{"compound": "gas-phase dissociative ionization e⁻ + FeCp(SiH3)(CO)2 → FeCp(CO)2 + SiH3⁺ + 2 e⁻", "method": "B2GP-PLYP-D3(BJ)//ωB97X-D3(BJ)", "remark": "not checked against measurements; the double hybrid and the other functionals disagree; spin-contaminated", "thermochemical threshold at 0 K [eV]": 11.45}
{"compound": "gas-phase dissociative electron attachment e⁻ + AlMe2I → AlMeI + CH3⁻", "method": "PBE0-D3(BJ)//ωB97X-D3(BJ)", "remark": "not checked against measurements", "thermochemical threshold at 0 K [eV]": 3.41}
{"compound": "the gas-phase dissociative ionization e⁻ + WSF2 → WSF⁺ + F + 2 e⁻", "method": "PBE0-D3(BJ)//ωB97X-D3(BJ)", "remark": "not checked against measurements", "thermochemical threshold at 0 K [eV]": 14.33}
{"compound": "gas-phase EI fragmentation pathway NiPr2 + e⁻ → (CH3)2CHNC(CH3)2 + H⁺ + 2e⁻", "system": "parent molecule: diisopropylaminyl radical", "method": "r2SCAN-D4//ωB97X-D3(BJ)", "remark": "not checked against measurements", "thermochemical threshold at 0 K [eV]": 14.95}
{"compound": "gas-phase ion-pair formation e⁻ + PMe2(NEt2) → PMe(NEt2)⁺ + CH3⁻ + e⁻", "method": "PBE0-D3(BJ)//ωB97X-D3(BJ)", "remark": "not checked against measurements", "thermochemical threshold at 0 K [eV]": 9.03}
{"compound": "electron-impact ion-pair formation from gas-phase TeCl(NH2) yielding TeCl⁺ and NH2⁻", "method": "CCSD(T)//ωB97X-D3(BJ)", "remark": "not checked against measurements", "thermochemical threshold at 0 K [eV]": 10.48}
{"compound": "the gas-phase dissociative ionization e⁻ + IrO2Br2 → IrO2Br + Br⁺ + 2 e⁻", "method": "B2GP-PLYP-D3(BJ)//ωB97X-D3(BJ)", "remark": "not checked against measurements; spin-contaminated", "thermochemical threshold at 0 K [eV]": 12.22}
{"compound": "gas-phase ion-pair formation e⁻ + BCl3(py) → BCl3⁻ + pyridine⁺ + e⁻", "system": "py: pyridine", "method": "r2SCAN-D4//ωB97X-D3(BJ)", "remark": "not checked against measurements", "thermochemical threshold at 0 K [eV]": 9.26}
{"compound": "gas-phase dissociative electron attachment e⁻ + Ti(vinyl)4 → Ti(vinyl)3⁻ (rearranged) + C2H3", "method": "B2GP-PLYP-D3(BJ)//ωB97X-D3(BJ)", "remark": "not checked against measurements; a ground state's spin is unsure", "thermochemical threshold at 0 K [eV]": 2.35}
{"compound": "gas-phase ion-pair formation e⁻ + MoO2EtCl → Mo(O)EtCl⁺ + O⁻ + e⁻", "method": "r2SCAN-D4//ωB97X-D3(BJ)", "remark": "not checked against measurements", "thermochemical threshold at 0 K [eV]": 12.59}
{"compound": "e + SiCl2(NH3) → NH3 + SiCl2+ + 2e (dissociative ionization, gas phase)", "method": "ωB97M-V//ωB97X-D3(BJ)", "remark": "not checked against measurements", "thermochemical threshold at 0 K [eV]": 10.47}
{"compound": "the gas-phase dissociative ionization e⁻ + nPrSH → CH3CH2CHSH + H⁺ + 2 e⁻", "system": "parent molecule: 1-propanethiol", "method": "CCSD(T)//ωB97X-D3(BJ)", "remark": "not checked against measurements", "thermochemical threshold at 0 K [eV]": 17.58}
{"compound": "W(CF3)F4⁻ + F dissociation channel of electron attachment to an isolated W(CF3)F5 molecule", "method": "ωB97M-V//ωB97X-D3(BJ)", "remark": "not checked against measurements", "thermochemical threshold at 0 K [eV]": 1.25}
{"compound": "the gas-phase ion-pair formation e⁻ + C5F10O → CF3C(O)C(CF3)2⁺ (as loosely held pieces) + F⁻ + e⁻", "system": "parent molecule: perfluoro(3-methyl-2-butanone)", "method": "r2SCAN-D4//ωB97X-D3(BJ)", "remark": "not checked against measurements", "thermochemical threshold at 0 K [eV]": 8.76}
{"compound": "the gas-phase dissociative electron attachment e⁻ + TaF(NH2) → TaF⁻ + NH2", "method": "CCSD(T)//ωB97X-D3(BJ)", "remark": "not checked against measurements; a ground state's spin is unsure", "thermochemical threshold at 0 K [eV]": 3.85}
{"compound": "gas-phase EI fragmentation pathway SiH3O + e⁻ → Si(O)H2 + H⁺ + 2e⁻", "system": "parent molecule: siloxy radical", "method": "ωB97M-V//ωB97X-D3(BJ)", "remark": "not checked against measurements", "thermochemical threshold at 0 K [eV]": 14.73}
{"compound": "gas-phase ion-pair formation e⁻ + Ir(hfac)(cod) → Ir(cod)⁺ + hfac⁻ + e⁻", "system": "cod: 1,5-cyclooctadiene, hfac: hexafluoroacetylacetonato", "method": "ωB97M-V//ωB97X-D3(BJ)", "remark": "not checked against measurements", "thermochemical threshold at 0 K [eV]": 7.30}
{"compound": "gas-phase dissociative electron attachment e⁻ + MoMeF3 → MoF3⁻ + CH3", "method": "CCSD(T)//ωB97X-D3(BJ)", "remark": "not checked against measurements; a ground state's spin is unsure", "thermochemical threshold at 0 K [eV]": 0.97}
{"compound": "gas-phase dissociative electron attachment e⁻ + Sn(OH)(OiPr) → Sn(OiPr)⁻ + OH", "method": "PBE0-D3(BJ)//ωB97X-D3(BJ)", "remark": "not checked against measurements", "thermochemical threshold at 0 K [eV]": 2.95}
{"compound": "gas-phase dissociative ionization e⁻ + BHEt2 → BHEt + C2H5⁺ + 2 e⁻", "method": "ωB97M-V//ωB97X-D3(BJ)", "remark": "not checked against measurements", "thermochemical threshold at 0 K [eV]": 12.34}
{"compound": "gas-phase dissociative electron attachment e⁻ + SnH2Et → SnH2⁻ + C2H5", "method": "PBE0-D3(BJ)//ωB97X-D3(BJ)", "remark": "not checked against measurements", "thermochemical threshold at 0 K [eV]": 0.33}
{"compound": "gas-phase dissociative ionization e⁻ + GaMe → Ga + CH3⁺ + 2 e⁻", "method": "B2GP-PLYP-D3(BJ)//ωB97X-D3(BJ)", "remark": "not checked against measurements", "thermochemical threshold at 0 K [eV]": 12.41}
{"compound": "reaction Si(O)H(g) + e⁻ → SiH⁺(g) + O(g) + 2e⁻", "method": "PBE0-D3(BJ)//ωB97X-D3(BJ)", "remark": "not checked against measurements", "thermochemical threshold at 0 K [eV]": 13.98}
{"compound": "gas-phase dissociative electron attachment e⁻ + ZnCl(OEt) → Zn(OEt) + Cl⁻", "method": "B2GP-PLYP-D3(BJ)//ωB97X-D3(BJ)", "remark": "not checked against measurements", "thermochemical threshold at 0 K [eV]": 0.91}